Within r2SCAN+D3(BJ), C4Cl6Ge2O4Ru (P21/c) (remark: doubtful) is found to have a direction-averaged hole mass m_h (harmonic mean) of 4.446 m_0.
Within OFR2, La2ScSn2 (Immm) (remark: doubtful: it includes the strain energy of another functional's geometry) is found to have an E_f of -0.77 eV atom⁻¹.
intermetallic MnFe3Al2 (Cmmm) (external pressure of 8 GPa) was studied in DFT (LDA), where its DOS near E_F (about ±0.2 eV) equals 0.969 states/eV per atom, its electron spin polarization in an energy window around E_F equals 40.02 % and its largest atomic spin magnetic moment equals 1.271 Bohr magnetons.
Within BEEF-vdW, CaPd4O8 (calcium palladium oxide) (R-3m) ((0001) plane strained biaxially by +3%, remaining dimensions unchanged) is found to have a theoretical bandgap energy of 0.00 eV.
Within vdW-DF-cx, PdNb2Se6 (palladium niobium selenide) (C2/m) ((100) plane strained biaxially by +1.5%, remaining dimensions unchanged) is found to have a DOS near E_F (about ±0.2 eV) of 0.574 states/eV per atom.
Fe3PdPtNi7 (Pmmm) was studied in DFT-r2SCAN, where its longitudinal sound velocity v_l (polycrystalline) equals 5.742 km/s, its isotropic aggregate V_S equals 3.078 km/s and its Debye characteristic temperature from elastic data equals 450.1 K.
La2Zn6SiGe (Amm2) was studied in PET-OMat-S (machine-learned potential), where its atomic volume equals 19.4 Å³/atom.
Within DFT-r2SCAN, PbO2 (lead oxide) (Pnma) (under uniaxial strain of +2% in the [010] direction) is found to have a lattice parameter a of 7.986 Å, a unit cell dimension b of 3.592 Å, a c of 5.645 Å, a volumetric mass density of 9.812 g cm⁻³, an average nearest-neighbour interatomic distance of 2.208 Å and a shortest Pb–X distance (X in the first shell) of 2.207 Å. Measurements on unstrained PbO2 (tetragonal, P42/mnm) find a density of 9.37 g/cm³.